DFT results

Ti4SiC2 (Cmcm)
functional: r2SCAN meta-GGA
(ρλ)_max (worst transport axis): 25.4 ×10⁻¹⁶ Ω m²

InRh₄Mg₂Ge (P4/mmm, No. 123)
functional: r2SCAN meta-GGA
(ρλ)_max (worst transport axis): 24.8 ×10⁻¹⁶ Ω m²

ZrHfB₃ (Cmcm, No. 63)
functional: r2SCAN meta-GGA
(ρλ)_max (worst transport axis): 24.1 ×10⁻¹⁶ Ω m²

AuAgMg₄ (C2/m, No. 12)
functional: r2SCAN meta-GGA
(ρλ)_max (worst transport axis): 16.1 ×10⁻¹⁶ Ω m²

Ga₅Ni₂La₄ (P2/m, No. 10)
functional: r2SCAN meta-GGA
(ρλ)_max (worst transport axis): 24.1 ×10⁻¹⁶ Ω m²

AuPd₆Mg₅ (Immm, No. 71)
functional: r2SCAN meta-GGA
(ρλ)_max (worst transport axis): 19.9 ×10⁻¹⁶ Ω m²

TcO₂F (Imma, No. 74)
functional: r2SCAN meta-GGA
(ρλ)_max (worst transport axis): 21.8 ×10⁻¹⁶ Ω m²

ordered Mg₀.₅Zn₀.₅Pt (I4/mmm, No. 139)
functional: r2SCAN meta-GGA
(ρλ)_max (worst transport axis): 13.2 ×10⁻¹⁶ Ω m²

Cu₂AgGeF₈ (P1̄, No. 2)
functional: r2SCAN+U
(ρλ)_max (worst transport axis): 315 ×10⁻¹⁶ Ω m²
transport spin polarization: -100 %

MnFeSi4 (P4/mmm)
functional: r2SCAN meta-GGA
(ρλ)_max (worst transport axis): 60.1 ×10⁻¹⁶ Ω m²
transport spin polarization: -15 %

AlMoGe (P3₂12, No. 153)
functional: r2SCAN meta-GGA
(ρλ)_max (worst transport axis): 23.5 ×10⁻¹⁶ Ω m²

Rh₂Ca₅ (C2/c, No. 15)
functional: r2SCAN meta-GGA
(ρλ)_max (worst transport axis): 39.6 ×10⁻¹⁶ Ω m²